Computed values

Fe2Zr3Ge4 (C2/m) by r²SCAN → average Zr Bader charge 1.48 e, average Fe Bader charge -0.20 e, average Ge Bader charge -1.01 e
CrRh6Zn (P4/mmm) by r2SCAN with spin–orbit coupling → magnetocrystalline anisotropy constant 0.13 MJ/m³, magnetic anisotropy ΔE 0.087 meV per magnetic atom
Ba5As (C2/m) by r²SCAN → As-site Vzz 5.93 ×10²¹ V/m², ηQ(As) 0.86, magnitude of CQ(As) 44.6 MHz, highest ν_NQR(As) 24.9 MHz
ScK3Sb2 (Ibam) by r2SCAN+rVV10 → V/N 39.2 Å3/atom
Ba6Pt2Cu (C2/m) by r2SCAN+rVV10 (remark: metallic, and in good metals electrons carry most of the heat) → ratio of bulk modulus to shear modulus 2.16, compressional wave velocity 2.01 km/s, transverse elastic wave velocity vt 1.08 km/s, vm 1.20 km/s, Debye temperature θD 101 K, lower limit of lattice thermal conductivity 0.18 W m-1 K-1
Ti4MnS8 (C2/m) by r²SCAN → mean Bader basin volume V_Bader of Mn 11.1 Å³, mean Bader basin volume V_Bader of Ti 9.0 Å³, mean Bader basin volume V_Bader of S 25.0 Å³
Pd5LaAs2 (Immm) by r²SCAN → V/N 18.0 Å3/atom
Al11PtSr (C2/m) by r²SCAN → Al–Al nearest-neighbor distance 2.60 Å, minimum platinum–aluminum bond distance d_min 2.60 Å, minimum strontium–aluminum bond distance d_min 3.34 Å
Ni2MgO4 (Pmmn) by HSE → calculated band-gap energy 1.50 eV
HfAg2Cl6 (P-31m) by r2SCAN+rVV10 → electron density-of-states effective mass 2.9 m_0, Nc at 300 K 1.2e+20 per cm³, energy offset of the second conduction band from the first 0.29 eV, hole effective mass mp* 3.4 m_0, density of states effective mass of holes 11 m_0, effective density of states for holes at T = 300 K 9.7e+20 per cm³
ZnCoZr4 (P4/mcc) by r²SCAN (remark: elastically unstable) → mass per unit volume 7.03 g cm⁻³
Rh2Zr2Mg (P4/mbm) by r²SCAN → perceptual lightness L* 76, redness (a*) -5, b* coordinate in CIELAB colour space 3, C* value in CIELAB color space 6